Computed values

An ordered monolayer of the carboxylic acid C7HF5O2 (R-COOH → RCOO* + ½ H2, R = pentafluorophenyl) on clean Ru(0001) (packing density 2.65 molecules/nm², 1 per supercell) was studied in rev-vdW-DF2 (remark: this kind of calculation missed its lab check; such tilts were far too large), where its off-normal tilt of the molecular chains equals 1 degrees. A Zn atom (bonded to 4 O at 1.96 to 2.14 Å) in amorphous Ga-Zn-O with Ga:Zn = 1:5 (pristine structure from quench run 7) was studied in r2SCAN with semicore states (remark: such values missed their lab check; a learned potential made the glass; the sign means little, as η is near 1), where its ⁶⁷Zn quadrupole coupling constant (C_Q) equals 23.0 MHz. Within binary-encounter-Bethe (BEB) theory on G0W0 levels//ωB97X-D3(BJ), gaseous SnF2Cl (name: chlorodifluorotin) (remark: not checked against measurements) is found to have a k$_{ion}$ (Maxwellian electrons, k$_{BT}$ = 2 eV) of 9.8e-17 m³/s, a k$_{ion}$ (Maxwellian electrons, k$_{BT}$ = 3 eV) of 1.1e-15 m³/s, a k$_{ion}$ (Maxwellian electrons, k$_{BT}$ = 5 eV) of 8.8e-15 m³/s and a k$_{ion}$ (Maxwellian electrons, k$_{BT}$ = 10 eV) of 5.3e-14 m³/s. Within LDA, In/F co-doped SrZrO$_{3}$ perovskite (1 In replacing Zr and 1 F replacing O per 8 f.u.) (minimum-energy configuration among those sampled, fully optimized, P1 symmetry, a ≤ b ≤ c in pseudocubic notation, monodomain, clamped-cell response at 0 K) (remark: not checked against measurements) is found to have a large-signal permittivity along c over ±1 MV/cm of 31.9, a field-induced polarisation along c at 1 MV/cm, stiffer sense of 2.72 μC/cm2, a charged energy density at 1 MV/cm along c, in the less polarisable sense of 1.36 J/cm³, a ΔP$_{c}$ at 1 MV/cm (E ∥ c, softer sense) of 2.75 μC/cm2 and a dielectric energy storage density at 1 MV/cm along the more polarizable of the +c and −c directions of 1.38 J/cm³. The reaction Ge-O-H* + Ti(OMe)4 → Ge-O-Ti(OMe)3* + MeOH (next cycle's ligand exchange; following O-H* + GeCl4 → O-GeCl3* + HCl and then O-GeCl3* + H2O → O-GeCl2(OH)* + HCl and then O-GeCl2(OH)* + H2O → O-GeCl(OH)2* + HCl and then O-GeCl(OH)2* + H2O → O-Ge(OH)3* + HCl; the grafted Ge is bonded to one O of the surface) on OH-terminated α-cristobalite SiO$_{2}$(101) with 4.9 OH nm⁻² as single silanols (1.63 nm² supercell) was studied in rev-vdW-DF2//r2SCAN+rVV10 (remark: not checked against measurements), where its reactant adsorption energy (negative if bound) equals -1.32 eV, its energy of reaction ΔE$_{r}$ (reactants and products both separated) equals -0.63 eV, its ΔE from infinitely separated reactants to infinitely separated products for the best of the sites tested equals -0.74 eV, its reaction energy from isolated reactants to adsorbed products (before desorption) equals -1.27 eV and its desorption energy of the gas-phase product equals 0.63 eV. The band of the rock of CH3 bonded to N (mixed with the antisymmetric deformation of CH3 bonded to N; the highest in wavenumber of 3 such; 2 modes per cell) at the reacting site before the step N-Hf(NH2)(NMe2)2* + NH3 → N-Hf(NH2)2(NMe2)* + HNMe2 (earlier: Hf(NMe2)4 binds at N-H and loses NMe2 as HNMe2, then NH3 replaces the grafted group's NMe2 with NH2, releasing HNMe2) on β-Si$_{3}$N$_{4}$(0001) (NH$_{2}$: 6.0 nm⁻², NH: 6.0 nm⁻²) (cell area 1.5 nm²) was studied in r2SCAN+rVV10 (remark: such values missed their lab check in r2SCAN+rVV10), where its intensity-weighted band centre (harmonic) equals 1266 1/cm. Within transition-state theory on PBEsol, one Hf adatom at the A step of Rh(111), the step with a square microfacet (remark: the same calculation in r2SCAN+rVV10 missed its lab check on barriers) is found to have a single-path rate of adatom descent at the step via the hopping mechanism at 25 °C of 2.3e-05 s⁻¹, a single-path rate of adatom descent at the step via the hopping mechanism at 100 °C of 0.057 s⁻¹, a single-path rate of adatom descent at the step via the hopping mechanism at 250 °C of 420 s⁻¹ and a single-path rate of adatom descent at the step via the hopping mechanism at 400 °C of 58000 s⁻¹. HfO$_{2}$:Ba (Pca2₁, 6.25% cation-site substitution, 3.12% of O sites vacant for charge balance) ((001) film, -2% biaxial strain, Hf$_{30}$Ba$_{2}$O$_{62}$ SQS cell, single domain, axis 1 = long axis, axis 3 ∥ P (fluorite reference)) was studied in r2SCAN+rVV10 (remark: not checked against measurements), where its out-of-plane d$_{33}$,f of a substrate-clamped film equals -2.60 pm/V.